| crystal | space group | functional | result |
|---|---|---|---|
| MnAlGeO5 | Pnnm | PBEsol+DMFT at 600 K with no U on the anions | threshold energy hν for an absorption coefficient of 5 per μm (insulator, DMFT) 3.6 eV; DMFT absorption coefficient at 633 nm 0.0 per μm; reflectance at a wavelength of 633 nm from dynamical mean-field theory 11 %; Eg (paramagnetic, DMFT optics) 2.0 eV; solar absorptance αs of the 200 nm insulating film (DMFT) 11 % |
| beta-VTeO4 | - | r2SCAN+DMFT at 600 K with no U on the anions | threshold energy hν for an absorption coefficient of 5 per μm (insulator, DMFT) 4.1 eV; solar absorptance αs of the 200 nm insulating film (DMFT) 29 %; DMFT absorption coefficient at 633 nm 4.8 per μm; reflectance at a wavelength of 633 nm from dynamical mean-field theory 16 %; Eg (paramagnetic, DMFT optics) 1.5 eV |